Calculated properties

At the r2SCAN level, Lu3Rh2In3 (P-62m, hexagonal) shows a mass that the first step takes up as Mg of 15.3 %.
According to r2SCAN+rVV10, a film of cubic nickel monoaluminide (110) on chalcopyrite silver aluminum telluride (103), coincidence cell 4 has a shortest distance across of 2.35 Å and an interface dipole of -0.178 eV.
At the r2SCAN+rVV10 level, a film of cubic gallium antimonide (110) on orthorhombic aluminum tantalate (010) shows a work of separation of 0.382 J/m², a shortest distance across of 1.98 Å and an interface dipole of 0.233 eV.
According to r2SCAN+rVV10, a film of rhombohedral Sr3P2O8(01-12) on orthorhombic Ba2ZnSb2(110), coincidence cell 2 has a work of separation of 0.604 J/m², a shortest distance across of 2.53 Å and an interface dipole of -0.133 eV.